## Li2Mn2S3O12 (I-4)
r2SCAN+U results
largest atomic moment: 4.11 μB
magnetisation: 0.00 T
lead of parallel spins over the best other order: -1 meV per magnetic atom